Simulation summary

| compound | space group | functional | computed direct gap E_g,dir [eV] |
|---|---|---|---|
| ordered Mg₀.₆Zn₀.₄O | No. 71 | PBE | 3.045 |
| ordered Ga₀.₆Al₀.₄P₀.₂Sb₀.₈ | No. 44 | PBE | 0.340 |